With GGA-PBEsol, we obtain for Ir2PtNiSi4 (space group Pm, no. 6) a DOS near EF (about ±0.2 eV) of 0.196 states/eV per atom.

With vdW-DF2, we obtain for WNb2C3 (space group P-3m1, no. 164) (under biaxial strain of +1% in the (0001) plane) a DOS near EF (about ±0.2 eV) of 0.425 states/eV per atom.

Calculations on FeNiB2 (space group Amm2) with r2SCAN meta-GGA yield a DOS near EF (about ±0.2 eV) of 0.268 states/eV per atom, an average electron speed at the Fermi level of 4.643 10⁵ m/s, a degree of spin polarisation around EF of 21.95 % and a maximum atom-resolved spin moment of 1.423 μB.

With MS2, we obtain for Zr5C2N3 (space group R-3m) a DOS near EF (about ±0.2 eV) of 0.244 states/eV per atom.

Calculations on Ta7W (space group Im-3m) with GGA-PBE yield a DOS near EF (about ±0.2 eV) of 1.226 states/eV per atom.

With RPBE, we obtain for L10 FeNi a DOS near EF (about ±0.2 eV) of 0.608 states/eV per atom, an average electron speed at the Fermi level of 4.785 10⁵ m/s, a degree of spin polarisation around EF of -34.85 % and a maximum atom-resolved spin moment of 2.594 μB. Measurements on Fe0.5Ni0.5 (alloy, Fm-3m) find an ordered moment of 2.54 μB (single crystal, for Fe, 300 K, disordered, neutron scattering).

Calculations on AuAg3Sn4 (space group P2/m, no. 10) with GGA-PBEsol yield a DOS near EF (about ±0.2 eV) of 0.357 states/eV per atom.

With LDA (VWN), we obtain for beta-strontium disilicide a DOS near EF (about ±0.2 eV) of 0.279 states/eV per atom.

Calculations on RhSi (space group P21/c) (-1.5% biaxial strain in the (100) plane) with r2SCAN meta-GGA (remark: doubtful) yield a DOS near EF (about ±0.2 eV) of 0.064 states/eV per atom.

With DFT-LDA, we obtain for PbPtS4 (space group P-3m1, no. 164) a DOS near EF (about ±0.2 eV) of 0.208 states/eV per atom.

With r²SCAN+rVV10, we obtain for CTe3O (space group Cm, no. 8) a DOS near EF (about ±0.2 eV) of 0.287 states/eV per atom.

Calculations on CsGaSeTe (space group Pmm2, no. 25) (at the lattice parameters of CsScSeTe) with GGA-PBE yield a DOS near EF (about ±0.2 eV) of 0.237 states/eV per atom and an average electron speed at the Fermi level of 2.465 10⁵ m/s.

Calculations on cupric oxide (CuO) (space group P63mc, no. 186) with MS2 yield a DOS near EF (about ±0.2 eV) of 1.050 states/eV per atom.

Calculations on HfTa2Nb2N5 (space group I4mm, no. 107) ((001) biaxial strain, ε∥ = +1.5%, ε⊥ = 0) with GGA-PBEsol (remark: doubtful) yield a DOS near EF (about ±0.2 eV) of 0.384 states/eV per atom and a strain energy Es of 12.50 meV atom⁻¹.

Calculations on BaSrGa4 (space group Pmmm, no. 47) with GGA-PBE yield a DOS near EF (about ±0.2 eV) of 0.484 states/eV per atom, a VRH shear modulus G of 27.82 GPa and a VRH-averaged elastic modulus E of 67.34 GPa.

With PBEsol+D3, we obtain for Ag5CuSn2 (space group Pmm2, no. 25) (+1% axial strain in the [010] direction) a DOS near EF (about ±0.2 eV) of 0.277 states/eV per atom.

Calculations on TaNbC2 (space group P-6m2, no. 187) with rSCAN yield a DOS near EF (about ±0.2 eV) of 0.807 states/eV per atom and an average electron speed at the Fermi level of 3.547 10⁵ m/s.

With GGA-PBEsol, we obtain for Ta2Nb2Mo2C3 (space group C2/m, no. 12) (under biaxial strain of -3% in the (001) plane) a DOS near EF (about ±0.2 eV) of 0.377 states/eV per atom, a strain energy Es of 46.59 meV atom⁻¹ and an avg. in-plane stress (+ = tension) of -19.25 GPa.

With GGA-PBE, we obtain for HfTa2Nb2C5 (space group Imm2, no. 44) ((001) biaxial strain, ε∥ = +3%, ε⊥ = 0) a DOS near EF (about ±0.2 eV) of 0.320 states/eV per atom, a strain energy Es of 42.20 meV atom⁻¹ and an avg. in-plane stress (+ = tension) of 18.97 GPa.

With r2SCAN meta-GGA, we obtain for Na2CdPb (space group F-43m, no. 216) a DOS near EF (about ±0.2 eV) of 0.115 states/eV per atom.

Calculations on ReWS4 (space group Pm, no. 6) (+1.5% axial strain in the [100] direction) with PBE+D3(BJ) yield a DOS near EF (about ±0.2 eV) of 0.443 states/eV per atom, a strain energy Es of 1.783 meV atom⁻¹ and a uniaxial stress (tension positive) of 2.114 GPa.

Calculations on InAu2Sb (space group P-6m2) with GGA-PBE yield a DOS near EF (about ±0.2 eV) of 0.361 states/eV per atom, an average electron speed at the Fermi level of 9.379 10⁵ m/s, an isotropically averaged Drude plasma energy of 6.282 eV, an in-plane Drude plasma frequency of 6.579 eV, an intraband plasma frequency ωp (E ∥ c) of 5.643 eV and a bulk resistivity × MFP, directional mean of 12.81 10⁻¹⁶ Ω m².

Calculations on Ni4Hg3Sn3 (space group P2/m, no. 10) (under biaxial strain of +0.75% in the (001) plane) with DFT-LDA yield a DOS near EF (about ±0.2 eV) of 0.438 states/eV per atom, a strain energy Es of 0.991 meV atom⁻¹ and an avg. in-plane stress (+ = tension) of 1.175 GPa.

Calculations on CoRuNi2Ge4 (space group Pm) with GGA-PBEsol yield a DOS near EF (about ±0.2 eV) of 0.402 states/eV per atom.